Calculated properties

At the DFT-PBEsol level, CuGa₂PS₂ (space group No. 119) (+4.5% uniaxial strain along [001]) shows a cell volume per atom of 19 Å3/atom. At the r2SCAN+D3(BJ) level, Ca₂MnO₃Br (space group No. 129) (remark: not the ground state) shows an average DOS within approximately ±0.4 eV of the Fermi level of 0.145 states/eV per atom, a spin polarisation of the electronic states near the Fermi level of 100 %, a Voigt–Reuss–Hill shear modulus of 37.17 GPa, a polycrystalline Young's modulus (Hill) of 91.33 GPa, an elastic stiffness constant C11 of 157.4 GPa and an elastic stiffness constant C12 of 66.58 GPa. According to r2SCAN+SOC, CsCl-type LaIn (space group Pm-3m) has a formation enthalpy of -0.7 eV per atom. According to SCAN, Pb3SnSe3Te (space group Amm2) (-3% biaxial strain in the (001) plane) (remark: doubtful: this method may have relaxed the cell to another structure than the given one) has a strain energy Es of 15.54 meV atom⁻¹ and a mean in-plane normal stress in the tension-positive convention of -3.033 GPa.